Calculated properties

rev-vdW-DF2 run on 1T-WS2 finished: D_calc = 7.665 g cm⁻³, mean nearest-neighbor separation = 2.429 Å, cell length a = 3.204 Å, c lattice constant = 6.041 Å, d_min(W–any atom) = 2.429 Å; vs experiment: WS2 (C7, P63/mmc): density 7.5 g/cm³